With r²SCAN+SOC, we obtain for trigonal ordered Sn0.5Ge0.5 in #156 a density of states within about 0.2 eV of the Fermi energy of 0.087 states/eV per atom.
Calculations on a 2D sheet of HfSTe with DFT-PBEsol yield a density of states within about 0.2 eV of the Fermi energy of 0.201 states/eV per atom.
Calculations on DyPtBi in F-43m with DFT-r2SCAN yield a density of states within about 0.2 eV of the Fermi energy of 2.519 states/eV per atom, an average vF of 0.498 10⁵ m/s, a DOS spin polarization near EF of -94.62 %, an arithmetic mean of the Voigt and Reuss shear moduli of 43.57 GPa, a VRH-averaged elastic modulus E of 109.8 GPa and a c11 of 124.6 GPa.
Calculations on α-Co in #194 with DFT-r2SCAN yield a density of states within about 0.2 eV of the Fermi energy of 0.724 states/eV per atom, a DOS spin polarization near EF of -68.42 % and a highest spin magnetic moment among all atomic sites of 1.913 Bohr magnetons. In experiments on it, the ordered moment is 1.72 μB (for Co, 0 K, neutron diffraction).
With DFT-PBE, we obtain for MgZn in P-6m2 (+1.5% biaxial strain in the (0001) plane, other dimensions held) a density of states within about 0.2 eV of the Fermi energy of 0.301 states/eV per atom and an average vF of 11.12 10⁵ m/s.
With DFT-r2SCAN, we obtain for orthorhombic Au2PbP2 in #63 (+0.75% biaxial strain in the (010) plane) a density of states within about 0.2 eV of the Fermi energy of 0.336 states/eV per atom.
Calculations on W2Mo3 in C2/m with optB86b-vdW yield a density of states within about 0.2 eV of the Fermi energy of 0.580 states/eV per atom.
Calculations on monoclinic ordered Hf0.5Zr0.5N in #12 (-1.5% uniaxial strain along [001]) with BLYP yield a density of states within about 0.2 eV of the Fermi energy of 0.269 states/eV per atom.
With DFT-PBE, we obtain for dhcp La in #194 (started as P63/mmc) a density of states within about 0.2 eV of the Fermi energy of 1.675 states/eV per atom.
Calculations on orthorhombic ordered Zr0.5Ti0.5Si2 in #22 with MS2 yield a density of states within about 0.2 eV of the Fermi energy of 0.336 states/eV per atom.
Calculations on cubic FeCoNi2 in #216 (at 9 GPa) with DFT-PBE yield a density of states within about 0.2 eV of the Fermi energy of 1.084 states/eV per atom, an average vF of 2.230 10⁵ m/s, a DOS spin polarization near EF of -68.07 % and a highest spin magnetic moment among all atomic sites of 2.644 Bohr magnetons.
Calculations on hexagonal GdCuSn in #186 (+2% uniaxial strain along [1-100], other dimensions held) with DFT-PBEsol (remark: doubtful) yield a density of states within about 0.2 eV of the Fermi energy of 0.207 states/eV per atom and a DOS spin polarization near EF of 28.41 %.
Calculations on tetragonal LiLaBi2 in #129 (-1.5% uniaxial strain along [110]) with PW91 (remark: doubtful) yield a density of states within about 0.2 eV of the Fermi energy of 0.212 states/eV per atom.
Calculations on L12 Pt3Ga with DFT-r2SCAN yield a density of states within about 0.2 eV of the Fermi energy of 0.639 states/eV per atom and an average vF of 3.653 10⁵ m/s.
Calculations on cubic MnRh2Sn in #225 (on the lattice of MnRh2Ge) with DFT-PBE yield a density of states within about 0.2 eV of the Fermi energy of 0.488 states/eV per atom, an average vF of 4.219 10⁵ m/s, a DOS spin polarization near EF of -3.95 % and a highest spin magnetic moment among all atomic sites of 3.611 Bohr magnetons.
With DFT-PBE, we obtain for tetragonal PbSnO2S in #107 a density of states within about 0.2 eV of the Fermi energy of 0.409 states/eV per atom.
With DFT-r2SCAN, we obtain for Ba2BiTaO6 in P4/mmm (at 7.5 GPa) (remark: doubtful) a density of states within about 0.2 eV of the Fermi energy of 0.101 states/eV per atom.
Calculations on tetragonal TiMoC2 in #123 with DFT-PBEsol yield a density of states within about 0.2 eV of the Fermi energy of 0.405 states/eV per atom, an average vF of 6.275 10⁵ m/s, an arithmetic mean of the Voigt and Reuss shear moduli of 220.8 GPa, a VRH-averaged elastic modulus E of 538.3 GPa, a c11 of 598.3 GPa and a c12 of 227.7 GPa.
With DFT-PBEsol, we obtain for orthorhombic ordered In0.25Al0.75Sb in #25 (on the lattice of GaAl3Sb4) a density of states within about 0.2 eV of the Fermi energy of 0.620 states/eV per atom.
With AM05, we obtain for tetragonal CaNiGeH in #129 (+1% biaxial strain in the (100) plane) a density of states within about 0.2 eV of the Fermi energy of 0.355 states/eV per atom.
Calculations on rhombohedral Sc4Te2Se in #166 (-3% biaxial strain in the (0001) plane, other dimensions held) with DFT (LDA) yield a density of states within about 0.2 eV of the Fermi energy of 0.935 states/eV per atom.
With DFT-PBEsol, we obtain for orthorhombic AgCu2Al3 in #42 (+1.6% biaxial strain in the (001) plane, other dimensions held) a density of states within about 0.2 eV of the Fermi energy of 0.311 states/eV per atom, a strain energy Es of 5.487 meV atom⁻¹ and a mean biaxial stress (tension positive) of 3.713 GPa.
Calculations on orthorhombic ordered Cu3Al0.5Ga0.5 in #25 (on the lattice of Cu6AlSn) with DFT-PBEsol yield a density of states within about 0.2 eV of the Fermi energy of 0.337 states/eV per atom.
With DFT-PBE, we obtain for rhombohedral ordered LaAg2Al0.5Ga0.5 in #166 (on the lattice of La2Ag4PbGa) a density of states within about 0.2 eV of the Fermi energy of 0.422 states/eV per atom.